Calculated properties

## otherwise clean Si0.25Ge0.75(001)-2×1, band of the Si-H stretch of SiH bonded to two Ge and Si (one mode per cell) at the reacting site before the step Cl* + H* → HCl(g) (at neighbouring atoms of two dimers in one row (Si-Cl and Si-H)), lateral cell size 2.5 nm²
r²SCAN+rVV10 results
harmonic wavenumber: 2171 cm-1
anharmonic wavenumber (Morse estimate): 2091 cm-1
harmonic wavenumber with D in place of H: 1562 cm-1

## bond scission in SiBrCl3* yielding SiBrCl2* + Cl* on Si-terminated HfSi(210) (axes chosen so that b < c < a)
harmonic transition-state theory on RPBE//rev-vdW-DF2 results
log10 of the backward rate constant in s⁻¹ (300 °C, per site at unit coverages): -9.4
log10 of the reaction probability per collision from the gas (300 °C): -10.2

## monolayer TiOBr2 in the NbOI2 structure, relaxed from a polar start
r²SCAN+rVV10 results
lattice constant along the metal-oxygen chain axis: 3.754 Å
lattice constant along the halogen-bridged axis: 7.272 Å
metal dimerization (long minus short metal-metal distance across the halogen bridges): 0.001 Å

## CH2CHCHCH* on Hf/N-terminated HfN(100)
optB88-vdW//rev-vdW-DF2 results
remark: the same calculation in rev-vdW-DF2 missed its lab check
formation energy (against CH4(g) and H2(g)): 3.32 eV

## F/Ru(10-10) with 6.5 F atoms nm⁻² adsorbed on the originally clean surface, removal of one surface atom as Ru(g), lateral cell area of 0.92 nm²
rev-vdW-DF2//r²SCAN+rVV10 results
remark: not checked against measurements; an upper bound; its electronic state is in doubt; r2SCAN+rVV10's magnetism here may be an artefact
removal energy (at the easiest site found, with any ligands taken from the surface): 7.79 eV

## otherwise clean Si(001)-2×1, with its top layer of Ge, band of the Si-H stretch of SiH bonded to two Ge and Si (one mode per cell) at the reacting site after the step SiH2* → SiH* + H* (bridging neighbouring atoms of two dimers in one row (Ge and Ge)), lateral cell size 2.4 nm²
DFT (PBEsol) results
remark: not checked against measurements; the product may have lower forms
infrared intensity (per cell, field normal to the surface): 1.6 km/mol

## otherwise H-covered GaN(000-1), reaction C2H5* + H* → C2H6(g) (recombinative desorption) at two neighbouring top atoms (N-C2H5 and N-H), H on three top atoms in four, 1.05 nm² cell
rev-vdW-DF2//r²SCAN+rVV10 results
remark: not checked against measurements
reaction energy (to the separated products): 3.92 eV

## gallium zinc oxide (amorphous, 1 Ga per 1 Zn), Zn atom (with a share of the trapped electrons; neighbours O at 2.05, 2.14 and 2.26 Å; nearest metal Zn at 2.42 Å; 4.21 Å from the defect) at an O vacancy holding one H (charge -1; as H on metal; the missing O was bonded to 1 Ga and 2 Zn; nearest metals Ga at 1.7 Å, Zn at 2.0 Å, Zn at 2.3 Å, Zn at 2.8 Å and Ga at 3.6 Å)
r2SCAN meta-GGA results
remark: not checked against measurements; a learned potential made the glass; it may ionize in a larger cell; metals trap two of the electrons; without the cell's charged background, about 0.2 eV higher per unit of positive charge; with the core hole its sign may differ
initial-state Zn 1s binding-energy shift (relative to its element's mean in the defect-free film): 0.44 eV
initial-state Zn 1s binding-energy shift (relative to the same atom without the defect): -0.17 eV

## HfO2/Si(001) interface, added F atom (bonded to 1 Si at 1.67 Å and 1 Hf at 2.66 Å with an angle of 119°; 0.5 Å into the amorphous HfO2 from the interface) at an O vacancy with added F (charge +1; 0.5 Å into the amorphous HfO2 from the interface) in a stack
r²SCAN ΔSCF on HSE06 geometries results
remark: atoms' shifts narrowly missed their lab check; one small model of the interface
core-level F 1s binding energy (from the valence band maximum of Si, calibrated to one measured line): 686.35 eV

## ZrSi2 (Cmcm, orthorhombic), vacancy-mediated nickel diffusion, on Si's site, paired with a Si vacancy, axes c < a < b
optB86b-vdW on r²SCAN geometries results
remark: the same calculation in r2SCAN missed its lab check
activation energy of diffusion at a fixed vacancy concentration: 1.31 eV

## Al(CH3CH(CH2)CH3)2(ads) → Al(CH3CH(CH2)CH3)(ads) + CH3CH(CH2)CH3(ads) on NiAl(100), Al termination
rev-vdW-DF2 results
remark: the saddle has no imaginary mode on a rigid slab; the barrier may be too low, as DFT didn't follow the whole path
Al-C distance in the transition state (breaking bond): 2.68 Å
net Bader charge on the adsorbate in the transition state: -0.62 e
zero-point correction to the forward barrier: 0.00 eV

## gaseous XeF, name: xenon monofluoride
G0W0@ωB97X-D3(BJ)//ωB97X-D3(BJ) results
remark: not checked against measurements
binding energy of occupied level 7 (counted from the highest, with levels of like energy grouped): 16.6 eV
binding energy of occupied level 8 (counted from the highest, with levels of like energy grouped): 25.1 eV
binding energy of occupied level 9 (counted from the highest, with levels of like energy grouped): 33.9 eV
binding energy of occupied level 10 (counted from the highest, with levels of like energy grouped): 35.9 eV

## hydroxylated cubic bixbyite Y2O3(111) (3.1 bridging OH/nm²), surface Y atom (bonded to 5 O, and to F and O of the adsorbate; 1.6 Å below the adsorbate-free surface's top heavy atom) beside the adsorbed product of the step OH* + CF3COOH → O2CCF3* + H2O, surface coverage 0.52 nm⁻²
r²SCAN ΔSCF on r²SCAN+rVV10 geometries results
remark: its lab check passed, but had no case like this; the product may have lower forms; less sure for a transition metal in a compound
core-level Y 3d5/2 binding-energy shift (relative to the substrate's own line): 0.27 eV
initial-state part of the Y 3d5/2 shift (relative to the substrate's own line): 0.26 eV
final-state (screening) part of the Y 3d5/2 shift (relative to the substrate's own line): 0.01 eV

## reaction MoH2Cp2* → MoH2(cyclo[CCHCHCHCH])(Cp)* + H* on Si-terminated tetragonal MoSi2(112) precovered with 4.8 I per nm², simulation cell of 1.65 nm² in the surface plane
RPBE//rev-vdW-DF2 results
remark: the surface itself rearranges; the layer rearranges into a higher form than its reference, and a lower one may exist; any barrier to entering the layer is left out
energy of the transition state relative to the gas-phase reactant: 3.08 eV

## Si3H8* dissociation to SiH3SiH2* and SiH3* on the Si-terminated NbSi2(10-12) surface at a precoverage of 6.5 Br nm⁻², simulation cell of 1.53 nm² in the surface plane
harmonic transition-state theory on RPBE//rev-vdW-DF2 results
remark: the surface itself rearranges; the layer rearranges into a higher form than its reference, and a lower one may exist; only an estimate, as no saddle converged
log10 of the reaction probability per collision from the gas (300 °C, if the layer doesn't block it): -40.5

## gas-phase dissociative ionization e⁻ + Ti(GeH3)(NMe2)3 → Ti(GeH3)(NMe2)2 + NMe2⁺ (rearranged) + 2 e⁻
ωB97M-V//ωB97X-D3(BJ) results
remark: not checked against measurements
thermochemical threshold energy at 0 K: 9.21 eV